First-principles data

We ran r²SCAN+rVV10 on (0001)-oriented wurtzite-type AlN between Ru(0001) electrodes at zero bias (8 cation planes thick, hcp Ru strained to fit the film, abrupt single-domain model, with 1/3 H added for each outermost cation at its top interface, polarized toward the top interface, at the interface that the polarization points away from) (remark: not checked against measurements) and found that its areal density of contacts from the film's N to the electrode's Ru is 16.0 per nm², its shortest length of contacts from the film's N to the electrode's Ru is 2.16 Å, its mean length of contacts from the film's N to the electrode's Ru is 2.28 Å, its areal density of contacts from the film's Al to the electrode's Ru is 20.0 per nm², its shortest length of contacts from the film's Al to the electrode's Ru is 2.74 Å and its mean length of contacts from the film's Al to the electrode's Ru is 2.95 Å.